Relaxed structures from a DFT study of In on Ga's site next to Mg on Ga's site in GaN (P63mc)

They can include metastable forms, forms that only their symmetry keeps from distorting, and reference structures, such as a clean host or a free molecule. Many lattices were held, and may come from another functional. Learned potentials proposed many of the starting structures, and made any amorphous part.

A supercell with the defect (76 Ga, 1 In, 1 Mg and 78 N atoms, net moment 1 μB), relaxed in HSE06:
156
Lattice="11.1438 -2.7574 5.1846 -1.592 -8.2721 10.3692 6.3679 -5.5148 -10.3692" pbc="T T T"
N 7.958 -6.449 -8.398
Ga 6.364 -7.352 -7.773
N 9.543 -7.355 -5.819
N 12.698 -7.358 -5.824
N 6.362 -7.348 -5.82
N 4.766 -4.602 -5.797
Ga 6.375 -9.19 -5.192
Ga 9.551 -9.192 -5.179
Ga 4.771 -6.438 -5.174
Ga 7.956 -6.438 -5.177
Ga 11.126 -6.432 -5.181
N 6.38 -9.185 -3.245
N 9.567 -9.172 -3.228
N 12.739 -9.187 -3.231
N 15.916 -9.19 -3.23
N 4.778 -6.44 -3.223
N 7.963 -6.432 -3.225
N 11.145 -6.427 -3.229
N 3.194 -3.696 -3.224
N 6.372 -3.677 -3.231
Ga 4.765 -10.084 -2.631
Ga 7.976 -10.119 -2.604
Ga 11.146 -10.11 -2.597
Ga 14.326 -10.11 -2.593
Ga 6.375 -7.356 -2.592
Ga 15.904 -7.36 -2.56
Ga 9.556 -7.346 -2.588
Ga 12.732 -7.349 -2.59
Ga 4.786 -4.599 -2.591
Ga 7.963 -4.592 -2.594
N 4.776 -9.963 -0.694
N 11.139 -4.599 -0.652
N 6.51 -12.956 -0.626
N 7.964 -10.115 -0.639
N 11.149 -10.108 -0.64
N 14.325 -10.104 -0.641
N 9.555 -7.352 -0.635
N 3.171 -7.323 -0.639
N 6.383 -7.331 -0.64
N 12.735 -7.347 -0.637
N 4.786 -4.601 -0.639
N 7.963 -4.591 -0.642
N 3.208 -1.868 -0.635
In 4.788 -11.965 -0.031
Ga 7.997 -11.971 -0.001
Ga 11.163 -11.947 0.001
Ga 14.33 -11.943 -0.006
Ga 6.386 -9.165 -0.007
Ga 9.553 -9.194 -0.003
Ga 12.734 -9.185 -0.001
Ga 4.781 -6.435 -0.002
Ga 7.969 -6.423 0
Ga 11.143 -6.43 0.004
Ga 14.324 -6.429 0.011
Ga 3.194 -3.691 0.002
Ga 6.372 -3.676 0
Ga 1.618 -0.947 0.008
N 14.306 -11.921 1.94
N 3.188 -9.191 1.947
N 4.778 -6.437 1.949
N 9.543 -3.69 1.942
N 9.538 -14.705 1.953
N 7.969 -11.949 1.967
N 11.144 -11.943 1.956
N 6.368 -9.195 1.951
N 9.548 -9.195 1.952
N 12.729 -9.183 1.953
N 11.13 -6.451 1.956
N 1.59 -6.432 1.956
N 7.956 -6.438 1.953
N 3.188 -3.683 1.953
N 6.363 -3.678 1.954
N 4.772 -11.951 2.095
Ga 6.385 -12.879 2.615
Ga 9.555 -12.867 2.595
Ga 12.734 -12.865 2.587
Ga 4.776 -10.096 2.622
Ga 7.958 -10.114 2.592
Ga 11.141 -10.106 2.592
Ga 14.32 -10.097 2.594
Ga 3.186 -7.352 2.588
Ga 6.367 -7.356 2.591
Ga 9.544 -7.358 2.593
Ga 12.732 -7.345 2.595
Ga 1.593 -4.591 2.589
Ga 4.776 -4.601 2.594
Ga 7.955 -4.598 2.591
Ga 11.147 -4.598 2.589
Ga 3.181 -1.845 2.598
Ga 6.348 -1.838 2.592
N 14.188 -15.699 4.493
N 12.736 -12.868 4.545
N 1.603 -10.114 4.534
N 7.96 -10.11 4.548
N 11.142 -10.108 4.545
N 3.194 -7.358 4.531
N 6.367 -7.362 4.543
N 9.549 -7.357 4.547
N 12.732 -7.346 4.548
N 1.595 -4.585 4.531
N 4.77 -4.601 4.546
N 7.936 -4.621 4.544
N 6.377 -12.873 4.568
N 9.554 -12.866 4.551
N 4.777 -10.102 4.569
N 11.138 -4.596 4.551
Ga 12.691 -14.714 5.181
Ga 4.777 -11.95 5.181
Ga 7.963 -11.947 5.189
Ga 11.144 -11.945 5.185
Ga 14.315 -11.916 5.178
Ga 3.181 -9.186 5.193
Ga 6.371 -9.192 5.193
Ga 9.551 -9.193 5.188
Ga 12.725 -9.18 5.189
Ga 1.614 -6.423 5.189
Ga 4.777 -6.439 5.185
Ga 7.953 -6.448 5.185
Ga 11.138 -6.431 5.185
Ga 6.358 -3.68 5.184
Ga 9.522 -3.707 5.18
N 12.733 -14.707 7.137
N 7.963 -11.945 7.14
N 11.148 -11.943 7.139
N 3.188 -9.191 7.143
N 6.374 -9.191 7.142
N 9.555 -9.191 7.14
N 1.69 -6.385 7.095
N 4.807 -6.432 7.135
N 7.97 -6.434 7.138
N 11.144 -6.433 7.137
Mg 0.029 -7.362 7.719
Ga 9.554 -12.862 7.773
Ga 12.741 -12.866 7.772
Ga 1.591 -10.116 7.779
Ga 4.778 -10.108 7.774
Ga 7.964 -10.108 7.78
Ga 11.145 -10.106 7.792
Ga 6.38 -7.352 7.777
Ga 9.557 -7.352 7.778
Ga 3.197 -7.335 7.77
N 4.78 -10.115 9.726
N 7.957 -10.11 9.726
N 11.145 -10.107 9.747
N 3.229 -7.357 9.729
N 6.381 -7.351 9.726
N 9.556 -7.345 9.726
Ga 11.145 -11.964 10.371
Ga 7.964 -11.948 10.362
Ga 3.19 -9.193 10.365
Ga 6.364 -9.189 10.362
Ga 9.539 -9.183 10.392
N 11.145 -12.067 12.282
N 6.325 -9.184 12.309
N 9.465 -9.147 12.317
Ga 7.923 -10.108 12.923
